First-principles data

Within MS2, Ti2RuAl5 (Cmmm) (remark: doubtful: it includes the strain energy of another functional's geometry) is found to have an E_form of -0.47 eV atom⁻¹. Within DFT-LDA, Ba3SiO (Imma) (remark: doubtful: it includes the strain energy of another functional's geometry) is found to have an E_form of -1.35 eV atom⁻¹. NiCo₃Si₄ (R3) was studied in PET-OMAD-S (machine-learned potential), where its bulk modulus B_0 equals 222 GPa. Within DFT (PBEsol), Cs2CaCl2I2 (I4/mmm) is found to have a calculated minimum direct energy gap of 4.361 eV. CaCrMnP₂ (I4̄m2) (under biaxial strain of +3% in the (100) plane) was studied in r2SCAN meta-GGA, where its net spin moment equals 0.90 μ_B/atom. I₃F (Cmc2₁) was studied in PBEsol+D3(BJ), where its cell volume per atom equals 32.3 A^3/atom. VAg₂ (Cmcm) was studied in PBEsol+DMFT (remark: not the ground state), where its largest long-lived d-shell local moment in the paramagnetic state equals 2.722 μ_B and its largest equal-time local magnetic moment of any d shell equals 3.102 μ_B. Within r2SCAN meta-GGA, NbZn2Mg (P4/mmm) (on the lattice of NbZn2Al) is found to have an avg. NN distance r_NN of 2.750 Å and an average distance from the Mg site to its 12 nearest neighbors of 2.770 Å. Within r2SCAN meta-GGA, LaRu₂RhB₂ (Cmmm) is found to have a cell volume per atom of 13.6 A^3/atom. Within mBEEF, RuPt₂AgAl₂ (P4̄m2) is found to have a density of states within about 0.2 eV of the Fermi energy of 0.688 states/eV per atom. L21 CeAu₂In was studied in DFT-LDA (remark: doubtful: it includes the strain energy of another functional's geometry), where its E_form equals -0.59 eV atom⁻¹. NbPd₄ (I4/m) was studied in r2SCAN meta-GGA, where its minimum optical phonon frequency ω_min at the Γ point (imaginary modes negative) equals 130.2 cm^-1. Within PET-OMat-S (machine-learned potential), In2PSb (Pmc21) is found to have a bulk modulus B_0 of 45 GPa. Within LDA (VWN), Cs₂La₂SSe₃ (P3m1) is found to have a hole effective mass (harmonic mean over directions) of 0.858 m_e. Within HSE06 hybrid DFT, In₂Al₂PSb₃ (R3m) is found to have a Debye temperature from elastic wave velocities of 261.0 K. Within MACE-MPA-0 (machine-learned potential), Fe₃InSn₂ (P6/mmm) (remark: not the ground state) is found to have an E_form of 0.04 eV atom⁻¹.